At the rev-vdW-DF2 level, trigonal Sn$_3$S$_4$Te$_2$ (P3m1) shows an average volume per atom of 25.7 Å^3/atom. According to DFT-PBEsol, monoclinic FePS (P2$_1$/c) has an average volume per atom of 12.6 Å^3/atom.